Simulation summary

CrB-type NiB(110)/cubic K₂O(111) stack by r2SCAN+rVV10 (remark: this method failed a lab check: work of separation) -> work of separation W_sep 0.71 J/m²